DFT results

gaseous SbO2⁺, triplet, cation of: antimony dioxide
functional: ωB97X-D3(BJ)
remark: a ground state's spin is unsure
central atom–ligand distance d(Sb–O): 1.911 Å
O–Sb–O angle: 94 degrees

gaseous Sb(OH)⁺, doublet, cation of: hydroxoantimony
functional: ωB97X-D3(BJ)
R_Sb–O: 1.872 Å

gaseous Sb(OMe)2, name: dimethoxoantimony
functional: ωB97X-D3(BJ)
central atom–ligand distance d(Sb–O): 1.953 Å
O–Sb–O angle: 97 degrees

the first transition state in the aqueous cleavage of the Sb-O bond of Sb(OH)2-OSb(OH)2 (a cluster model of the native oxide of a III-V compound of Sb) by HCl, 3 further explicit waters, etchant at 1 mol/L, its parts already together, associative path; at this point: Sb-Cl forms and H transfer
functional: B3LYP-D4/C-PCM
interatomic distance r(Sb-O) for the bond to the departing group: 2.073 Å
imaginary frequency (absolute value): 680 1/cm
length of the forming Sb–Cl bond: 3.061 Å
∠(incoming group···central atom–leaving group): 91 degrees